Compound; Space group; System; Functional; Remark; Result
otherwise H-terminated Si(001)-2×1; -; band of the symmetric Ge-H stretch of GeH3 bonded to Ge (one mode per cell) at the reacting site after the step GeH4(g) → GeH3* + H* (at the two atoms of one dimer (bare Si and bare Ge)), A_cell = 2.4 nm²; DFT (PBEsol); the product may have lower forms; band position (harmonic approximation) 2062 1/cm
gaseous CaH2; -; name: calcium dihydride; ωB97X-D3(BJ); -; "vibrational wavenumber in the harmonic approximation (mode 1 out of 4, lowest first) 76 1/cm; vibrational wavenumber in the harmonic approximation (mode 2 out of 4, lowest first) 77 1/cm; vibrational wavenumber in the harmonic approximation (mode 3 out of 4, lowest first) 1244 1/cm; vibrational wavenumber in the harmonic approximation (mode 4 out of 4, lowest first) 1335 1/cm"
gaseous GaHF2; -; name: difluorohydridogallium; ωB97X-D3(BJ); -; "vibrational wavenumber in the harmonic approximation (mode 1 out of 6, lowest first) 209 1/cm; vibrational wavenumber in the harmonic approximation (mode 2 out of 6, lowest first) 483 1/cm; vibrational wavenumber in the harmonic approximation (mode 3 out of 6, lowest first) 584 1/cm; vibrational wavenumber in the harmonic approximation (mode 4 out of 6, lowest first) 694 1/cm; vibrational wavenumber in the harmonic approximation (mode 5 out of 6, lowest first) 716 1/cm; vibrational wavenumber in the harmonic approximation (mode 6 out of 6, lowest first) 2127 1/cm"
hydroxylated α-Al2O3(0001), with 15.3 bridging OH per nm²; -; band of the O-H stretch of OH bonded to two Al (one mode per cell) at the reacting site after the step O-H* + Hf(MeCp)2Me(OMe) → O-Hf(MeCp)2(OMe)* + CH4, 1.4 nm² cell; DFT (PBEsol); "such values missed their lab check in r2SCAN+rVV10; the product may have lower forms"; band position (harmonic approximation) 3659 1/cm
clean β-Si3N4(0001) surface; -; "band of the antisymmetric deformation of CH3 bonded to C (mixed with the antisymmetric deformation of CH3 bonded to N; scissor of CH2 bonded to C and N; 10 modes per cell) at the reacting site after the step Hf(NEtMe)4 → Hf(NEtMe)3* + NEtMe*, A_cell = 1.5 nm²"; DFT (PBEsol); "such values missed their lab check in r2SCAN+rVV10; the product may have lower forms"; harmonic freq. (intensity-weighted avg.) 1398 1/cm
Ge(100)-(2×1) surface made up of H–Ge–Ge–OH dimers with all OH groups on one side of the row; -; loss peak (mostly the Ge-H stretch of GeH bonded to three Ge) in the infrared difference spectrum (after less before, reacting groups only, field normal to the surface, 20 cm-1 line width) of the step O-H* + Hf(NMe2)4 → O-Hf(NMe2)3* + HNMe2, A_cell = 1.3 nm²; r²SCAN+rVV10; the product may have lower forms; band position (harmonic approximation) 2067 1/cm
hydroxylated (010) surface of β-Ga2O3 with terminal and bridging OH densities of 5.8 and 5.8 nm⁻² respectively; -; "band of the O-H stretch of hydrogen-bonded OH bonded to two Ga (the 4th highest in wavenumber of 4 such; 2 modes per cell), A_cell = 1.4 nm²"; DFT (PBEsol); such values missed their lab check in r2SCAN+rVV10; harmonic freq. (intensity-weighted avg.) 2264 1/cm
α-cristobalite SiO2(101) with 4.9 single silanols per nm²; -; band of the O-H stretch of OH bonded to Si (one mode per cell) at the reacting site after the step O-HfCl3* + NH3 → O-HfCl2(NH2)* + HCl (earlier: HfCl4 binds at O-H and loses Cl as HCl), 1.6 nm² cell; DFT (PBEsol); "such values missed their lab check in r2SCAN+rVV10; the product may have lower forms"; band position (harmonic approximation) 3636 1/cm
gaseous BHI⁻; -; singlet, anion of: hydridoiodoboron; ωB97X-D3(BJ); -; "vibrational wavenumber in the harmonic approximation (mode 1 out of 3, lowest first) 330 1/cm; vibrational wavenumber in the harmonic approximation (mode 2 out of 3, lowest first) 894 1/cm; vibrational wavenumber in the harmonic approximation (mode 3 out of 3, lowest first) 2288 1/cm"
baddeleyite-type HfO2; -; oxygen–hydrogen defect pair (O_i–H_i), charge +1, at a 3-fold site of O, C1 symmetry, local vibrational mode: the highest of 4, mainly a stretch of O-H; HSE06 at r²SCAN's lattice; -; harmonic wavenumber ν̃ 3594 1/cm
wurtzite GaN; P63mc; Mg on Ga's site next to Sc on Ga's site, charge -1, Cs symmetry, local vibrational mode: the 3rd highest of 3, in a phonon gap; PBEsol at r²SCAN's lattice; its lab check passed, but had no case like this; harmonic wavenumber ν̃ 357 1/cm
gaseous WO2F⁻; -; singlet, anion of: fluorodioxotungsten; ωB97X-D3(BJ); -; "vibrational wavenumber in the harmonic approximation (mode 1 out of 6, lowest first) 123 1/cm; vibrational wavenumber in the harmonic approximation (mode 2 out of 6, lowest first) 192 1/cm; vibrational wavenumber in the harmonic approximation (mode 3 out of 6, lowest first) 303 1/cm; vibrational wavenumber in the harmonic approximation (mode 4 out of 6, lowest first) 615 1/cm; vibrational wavenumber in the harmonic approximation (mode 5 out of 6, lowest first) 952 1/cm; vibrational wavenumber in the harmonic approximation (mode 6 out of 6, lowest first) 1016 1/cm"
ZnO; -; hydrogen–copper defect pair (H_i–Cu_Zn), charge +1, Cs symmetry, local vibrational mode: the 3rd highest of 4, a bend or wag of H across its bond to O; PBEsol at r²SCAN's lattice; -; harmonic wavenumber ν̃ 684 1/cm
AlN(10-10) with all Al on-top sites singly occupied by NH2 and all N on-top sites by H; -; gain peak (mostly the antisymmetric N-H stretch of weakly hydrogen-bonded NH2 bonded to Al) in the infrared difference spectrum (after less before, reacting groups only, field normal to the surface, 20 cm-1 line width) of the step N-H* + MoO2Cl2 → N-MoO2Cl* + HCl, A_cell = 0.9 nm²; r²SCAN+rVV10; the product may have lower forms; band position (harmonic approximation) 3521 1/cm
4H-SiC; P63mc; B on C's site next to interstitial C, 4H polytype, charge -1, Cs symmetry, local vibrational mode: the 3rd highest of 3 found about its light atoms, in a phonon gap; RPBE at r²SCAN's lattice; its lab check passed, but had no case like this; harmonic wavenumber ν̃ 640 1/cm
bixbyite In2O3; Ia-3; hydrogen–nitrogen defect pair (H_i–N_O), charge 0, C1 symmetry, local vibrational mode: the 3rd highest of 4, a bend or wag of H across its bond to N; HSE06 at r²SCAN's lattice; -; harmonic wavenumber ν̃ 804 1/cm
gaseous SiFBr⁺; -; doublet, cation of: bromofluorosilylene; ωB97X-D3(BJ); -; "vibrational wavenumber in the harmonic approximation (mode 1 out of 3, lowest first) 208 1/cm; vibrational wavenumber in the harmonic approximation (mode 2 out of 3, lowest first) 488 1/cm; vibrational wavenumber in the harmonic approximation (mode 3 out of 3, lowest first) 1019 1/cm"